Simulation summary

crystal & symmetry & method & ε$_{2}$^inter(0.5 eV) & ε$_{2}$^inter(0.75 eV) & ε$_{2}$^inter(1 eV) & ε$_{2}$^inter(1.25 eV) & ε$_{2}$^inter(1.5 eV) & ε$_{2}$^inter(2 eV) \\
\hline
Cu$_{2}$SrBa$_{2}$ & P4/mbm & DFT (r2SCAN) & 59 & 47 & 34 & 23 & 16 & 8.8 \\
GaMg$_{2}$Si & P2$_{1}$/m & DFT (r2SCAN) & 6.2 & 6.8 & 5.3 & 5.8 & 7.9 & 15 \\
Pt$_{4}$Pd$_{4}$Mo & I4/mmm & DFT (r2SCAN) & 109 & 88 & 67 & 70 & 51 & 40 \\
MnAl (manganese aluminum) & P4/nmm & DFT (r2SCAN) & 63 & 60 & 53 & 39 & 31 & 17 \\